Computed values

Compound	Space group	Theory	Mean density of states in a window of roughly ±0.4 eV centred on EF [states/eV per atom]
Mo3S7TaTe	P3m1	BEEF-vdW	0.242